With DD-PBE0, we obtain for O at an interstitial site in amorphous InGaZnO4 formed by cooling at 3 K/ps (site forming a peroxide in charge state 0, one O bonded to two Ga (1.93 and 1.94 Å), the other to In (2.25 Å) and Zn (2.38 Å)) (remark: a learned potential made the glass; not checked against measurements, and a related check on crystals missed; a single hole may be bound too weakly; one site in one model) a (0/-) defect level below the bottom of the conduction band of 0.92 eV, a (-/2-) defect level below the bottom of the conduction band of 1.50 eV, an acceptor ionization energy (0/-) of 2.58 eV and a (-/2-) defect level above the top of the valence band of 2.00 eV.
With rev-vdW-DF2//r2SCAN+rVV10, we obtain for tricarbonyl(1,3-cyclohexadiene)ruthenium adsorbed on AlN(0001) with 75% of the surface Al atoms bearing NH2 and 25% bearing NH3 (supercell area of 1.00 nm²) (remark: not checked against measurements; the polar slab has an unscreened field) a molecular E_ads, negative for exothermic adsorption of -0.51 eV.
With LAK on r2SCAN geometries, we obtain for an O atom (bonded to 3 In and 1 Zn; 3.39 Å from the defect) at an O vacancy holding two H (charge +2; as one H on metal and a hydroxyl; the missing O was bonded to 3 In; nearest metals In at 2.0 Å, In at 2.2 Å, In at 2.2 Å, Ga at 3.0 Å and Zn at 3.1 Å) in amorphous 4:2:3 indium-gallium-zinc oxide (remark: such values missed their lab check; a learned potential made the glass) a ¹⁷O quadrupolar coupling constant C_Q of -2.60 MHz.
With transition-state theory on optB88-vdW//r2SCAN+rVV10, we obtain for the reaction RuCp2 → C10H9Ru* + H* (by C-H scission; RuCp2 = bis(cyclopentadienyl)ruthenium) at a full inhibitor layer of 3-hexyne (bound by hexyne → C6H9* + ½ H2; 3.2 per nm²), less one molecule per cell, on clean ruthenium (0001) surface (in-plane cell area 1.57 nm², pressure of the gas 10 Pa) (remark: not checked against measurements; an unconfirmed saddle; with estimated vibrations) an Arrhenius activation energy of the surface reaction starting from the adsorbed state at 250 °C of 1.25 eV, a lg(k/s⁻¹) for the reaction starting from the adsorbed state, 250 °C of 0.0, a log10(k_−1/s⁻¹) for the reverse step at 250 °C of 8.8 and a log10 of the reactive sticking probability at 250 °C of -11.0.
With PBE0-D3(BJ)/SMD//B3LYP-D4, we obtain for the aqueous cleavage of the Ge-Si bond of Ge(SiH3)(OH)2-SiH3 (a cluster model of SiGe) by acid hydrolysis with H3O⁺ (3 further explicit waters, etchant at 1 mol/L, direct path with no adduct) (remark: this method missed its lab check; probably too high, as the hydronium must stay beside the bond; ωB97M-V's barriers for Ge and SiGe are far above those from measured etch rates) a Gibbs free energy barrier at 25 °C (largest rise from the reactants or any preceding minimum) of 185.3 kJ mol⁻¹ and a common logarithm of the transition-state theory (TST) rate per bond per second in 1 molar etchant at 25 °C of -19.7.
Calculations on wurtzite AlN with In on 16.7% of the cation sites, with the dopants confined to every second basal plane (stress-free, Al40In8N48 cell) with r2SCAN+rVV10 yield a (Z*11 + Z*22)/2 of Al, mean, with axis 3 along c of 2.56 e, a Z*33(Al), mean, with axis 3 along c of 2.70 e, a (Z*11 + Z*22)/2 of In, mean, with axis 3 along c of 2.64 e, a Z*33(In), mean, with axis 3 along c of 2.83 e, a (Z*11 + Z*22)/2 of N, mean, with axis 3 along c of -2.57 e and a Z*33(N), mean, with axis 3 along c of -2.72 e.
Calculations on the band of the C-H stretch of CH3 bonded to N (the highest in wavenumber of 4 such; one mode per cell) at the reacting site after the step N-H* + Hf(NEtMe)4 → N-Hf(NEtMe)3* + HNEtMe on β-Si3N4(0001) with 6.0 NH2/nm² and 6.0 NH/nm² (simulation cell of 1.5 nm²) with r2SCAN+rVV10 (remark: such values missed their lab check in r2SCAN+rVV10; the product may have lower forms) yield a harmonic frequency ω of 3112 cm^-1, an anharmonic wavenumber ν̃_anh (Morse approximation) of 2973 cm^-1 and an ω_harm (D in place of H) of 2299 cm^-1.
Calculations on the gas-phase DEA reaction MoClBr3 + e⁻ → MoClBr2 + Br⁻ with ωB97M-V//ωB97X-D3(BJ) (remark: not checked against measurements) yield a thermochemical threshold at 0 K of -0.59 eV.
Calculations on ZrO2 in the tetragonal P42/nmc structure with Er replacing 6.25% of the cations, charge-balanced by vacancies on 1.56% of the O sites (polar-phase (111) in-plane lattice, ε∥ = 0%, this phase in its lowest-energy epitaxial orientation, single quasirandom Zr30Er2O63 supercell) with r2SCAN+rVV10 (remark: not checked against measurements) yield an average ion-clamped dielectric constant ε∞ of 5.03.
Calculations on the gas-phase reaction BH2Me → BH + CH4 with PBE0-D3(BJ) (remark: not checked against measurements) yield an enthalpy of activation at 298 K (one step) of 388.8 kJ mol⁻¹ and a ΔS‡ (298 K, 1 bar), one step of 0 J/(mol K).
With r2SCAN, we obtain for an excess hydrogen atom in a-Ta36Si14N50 (mean over cells, at the highest saddle of the easiest endless path) (remark: a learned potential made the glass) a distance from H to the nearest host atom of 1.45 Å and a coordination number of H of 2.3.
Calculations on Pbca-phase HfO2:Si (Si on 3.12% of cation sites) containing uncompensated vacancies on 3.12% of O sites (σ = 0, single SQS configuration, Hf31SiO62) with r2SCAN+rVV10 yield a Si effective coordination number of 2.0, a d_mean(Si), bond length of 1.776 Å, a Hf effective coordination number of 6.7, a d_mean(Hf), bond length of 2.130 Å, an O effective coordination number of 3.4 and a d_mean(O), bond length of 2.120 Å.
Calculations on bis(ethylcyclopentadienyl)ruthenium adsorbed on a full inhibitor layer of hexanethiol (bound by HexSH → C6H13S* + ½ H2; 5.6 per nm²) on bare TiN(100) (1.78 nm² cell, gas at 10 Pa) with transition-state theory on optB88-vdW//r2SCAN+rVV10 (remark: not checked against measurements; its electronic state is in doubt; with estimated vibrations) yield a log10 θeq of the intact molecule at 250 °C, neglecting reactions of -8.8.
Calculations on an N atom (in C6H18N3Zr; bonded to 2 C and Zr, and to Zn of the surface; one of 2 alike) of the adsorbed product of the step O-H* + Zr(NMe2)4 → O-Zr(NMe2)3* + HNMe2 on hydroxylated wurtzite ZnO(0001), with 5.6 bridging OH per nm² (coverage 0.92 per nm²) with r2SCAN ΔSCF on r2SCAN+rVV10 geometries (remark: its lab check passed, but had no case like this; the slab has an unscreened polarization field; the slab's own field lowers the top's lines by roughly 0.2 eV against the substrate's; the product may have lower forms) yield an EB(N 1s) (adsorbate-free surface E_vac = 0, calibrated to one experimental line) of 400.89 eV.
With r2SCAN + a Boltzmann size-effect model, we obtain for nickel zinc germanide (Ni2ZnGe) (space group Fm-3m) ((111) surface orientation, [10-1] transport direction, no grain boundaries, purely diffuse surface scattering) (remark: not checked against measurements; its bulk resistivity comes from a calculation that missed its lab check) a ρ(295 K) of a square wire, w = h = 5 nm of 29.9 μΩ cm, a ρ(295 K) of a square wire, w = h = 10 nm of 22.1 μΩ cm and a ρ(295 K) of a square wire, w = h = 20 nm of 18.1 μΩ cm.
Calculations on gaseous SiF3(NEtMe) (name: (ethylmethylamino)trifluorosilane) with ωB97X-D3(BJ) yield a Si–F interatomic distance (central atom to ligand) of 1.583 Å, a Si–N interatomic distance of 1.673 Å, a smallest angle subtended at silicon by two bonded fluorine atoms of 105 °, a maximum F-Si-F angle of 109 °, a smallest angle between Si–F and Si–N bonds at the same Si atom of 110 ° and a max. bond angle F-Si-N of 116 °.
With scalar-relativistic PBE0, we obtain for an isolated Y⁰–Cs⁰ atom pair (lowest state found, classical two-body scattering using the repulsive portion of V(R), COM collision energy) (remark: not checked against measurements) a transport cross section at 100 eV of 6.07 Å², a transport cross section at 300 eV of 3.66 Å², a transport cross section at 1000 eV of 1.92 Å² and a transport cross section at 3000 eV of 1.02 Å².
With rev-vdW-DF2, we obtain for a 2-atom Ru cluster on Si(100)-(2×1), with one OH and one H on each dimer, and every OH on the same side of the row (lowest form found, including any reaction with the surface) (remark: the same calculation in r2SCAN+rVV10 missed its lab check; an atom lies within the surface; it reacts with the surface, and a lower structure may well be missing) a −E_form per atom of the adsorbed cluster, relative to isolated adatoms (positive = stable) of 0.23 eV, an E_f/atom, referenced to the bulk metal of 1.49 eV and an Eb = (E_slab + n E_atom − E_cluster/slab)/n of 5.67 eV.
Calculations on polar orthorhombic Hf0.5Zr0.5O2 (space group Pca2₁) (Hf16Zr16O64 SQS (one configuration), (111) film strained biaxially by +3%, collective polarization reversal with role reversal of polar and spacer layers) with r2SCAN+rVV10 (remark: not checked against measurements; another path to the same state is lower) yield a ΔEsw (switching barrier) of 52.6 meV per formula unit.
Calculations on the reaction Co* + Cl* + HBr(g) → CoBr* + HCl(g) at a top Co atom (originally bonded to 5 Cl) on (10-14) facet of CoCl2 (cell area 1.49 nm²) with HSE06-D3(BJ)//r2SCAN+rVV10 (remark: not checked against measurements) yield a reaction energy of the ligand's uptake of -0.16 eV.
Calculations on a surface Mo atom (bonded to H, 2 O and 10 Mo; 1.1 Å below the adsorbate-free surface's top heavy atom) beside reacted SiH3(NiPr2) (split into C6H16NSi (on O) and H (on Mo)) on O-covered Mo(110) (0.50 ML, threefold sites, 2×1) (at a coverage of 0.89/nm²) with r2SCAN+rVV10 (remark: other products may be lower) yield a bond length d(Mo-H) of 1.99 Å, a shortest Mo–O bond length of 2.04 Å, a d_max(Mo–O) of 2.22 Å, a smallest bond length d(Mo–Mo) of 2.65 Å and a longest Mo–Mo bond length of 3.20 Å.
Calculations on the C–H activation step 1,3-CHD(ad) → c-CH2CHCHCHCHCH(ad) + H(ad) on tungsten (110) (chd: 1,3-cyclohexadiene) with rev-vdW-DF2 yield a stretched C-H bond length in the TS geometry (bond breaking) of 1.48 Å, a magnitude of the imaginary vibrational wavenumber at the saddle point, slab kept rigid of 862 cm^-1, a net charge on the adsorbate at the saddle point (Bader partitioning) of -1.03 e and a ZPVE correction to the forward barrier height of -0.10 eV.
Calculations on isolated Ru atom on substrate-free 1H-WS2 single layer with a through-thickness S divacancy, one S atom missing from each face at the same lateral site (at the saddle point for penetration through the sheet) with r2SCAN+rVV10 (remark: the saddle is unconfirmed) yield a vertical distance from the sheet midplane of 0.00 Å, a Ru Bader charge of -0.46 e, a Hirshfeld magnetic moment of Ru of 1.03 μB, a M_tot of 2 μB, a shortest Ru-W distance of 2.24 Å and a distortion energy of the sheet of 5.00 eV.
Calculations on the gas-phase dissociative ionization e⁻ + S(OMe)2 → S(OMe) + OCH3⁺ (rearranged) + 2 e⁻ with ωB97M-V//ωB97X-D3(BJ) (remark: not checked against measurements) yield a thermochemical threshold at 0 K of 9.88 eV.
Calculations on Si in place of one Ti atom 4.2 Å below the Si-terminated C49-TiSi2(021) surface (axes a < c < b) with rev-vdW-DF2 (remark: this method missed its lab check on pure metals; the real surface would probably be partly covered by its own adatoms) yield a formation energy of substitutional Si on the Ti site (referenced to the elemental solids) of 4.45 eV.
With ωB97X-D3(BJ), we obtain for gaseous Ta(OEt)4⁻ (singlet, anion of: tetraethoxotantalum) a shortest centre–ligand Ta–O bond distance of 1.945 Å, a maximum Ta–O distance (central atom to ligand) of 1.968 Å, a smallest angle subtended at tantalum by two bonded oxygen atoms of 88 ° and a maximum O-Ta-O angle of 172 °.
With DD-PBE0 on HSE06 geometries, we obtain for a pair made of a titanium-for-hafnium substitution and a hydrogen interstitial defect (Ti_Hf–H_i) in monoclinic HfO2 (space group P21/c) (charge 0, spin 1/2, about C1 symmetry, nucleus: Ti with 7 O at 2.08 to 2.20 Å and 1 H at 2.20 Å, part of the defect and with the most spin) (remark: not checked against measurements) a ⁴⁷Ti quadrupolar coupling constant of 51.6 MHz.
With ωB97M-V without VV10//ωB97X-D3(BJ), we obtain for gaseous Rh(thd)(CO)2 (name: dicarbonyl(2,2,6,6-tetramethyl-3,5-heptanedionato)rhodium) a dipole moment of 2.57 D.
Calculations on indium phosphide (InP) (space group F-43m) (under [100] uniaxial compressive stress) with r2SCAN yield a transverse strain ε_[010] under an applied compressive strain of 12% of 4.7 %, a transverse strain ε_[010] under an applied compressive strain of 14% of 5.6 %, a transverse strain ε_[010] under an applied compressive strain of 16% of 6.5 %, a transverse strain ε_[010] under an applied compressive strain of 18% of 7.3 %, a transverse strain ε_[010] under an applied compressive strain of 20% of 8.2 % and a transverse strain ε_[010] under an applied compressive strain of 22% of 9.1 %.
With PBEsol, we obtain for polar orthorhombic (Pca21) HfO2 with Cr on 18.8% of the cation sites and compensating vacancies on 4.69% of the O sites (stress-free, one quasi-random Hf26Cr6O61 cell) a mean static relative permittivity at constant strain of 22.4, a static dielectric constant for E ∥ a (long axis), clamped cell of 20.2, a clamped static relative permittivity along b of 23.4 and a clamped static relative permittivity along the polar axis c of 23.7.
With LDA, we obtain for scandium-doped TiO2 anatase with interstitial lithium (1 Sc in place of Ti and 1 Li_int in 8 formula units) (lowest arrangement found, stress-free, space group Cmm2, the ideal anatase cell's axes a ≤ b) (remark: not checked against measurements; functionals give different space groups; includes local shifts around the defects) a polar displacement parallel to a averaged over titanium sites of 0.000 Å, a mean Ti polar displacement along the b axis of 0.000 Å and an average Ti polar off-centering along c of 0.003 Å.
With optB88-vdW//rev-vdW-DF2, we obtain for the reaction NH3* + Cl* → NH2* + HCl* on the Co(0001) surface (remark: not checked against measurements) a ΔrE for separately adsorbed species of 1.74 eV.